crystal & symmetry & method & bulk elastic modulus [GPa] \\
\hline
PdOsSc$_2$ & P4/mmm & DFT-PBEsol & 149 \\